Simulation summary

180° domain boundary on (213̄0) in wurtzite CuBr, stepped IDB* (a kink each 2½ cells), propagating through movement of those kinks / r²SCAN+rVV10 / mean bond length of Cu (inside a domain) 2.432 Å / mean bond length of Cu (at the wall) 2.463 Å / mean bond length of Cu (at the moving wall's transition state) 2.465 Å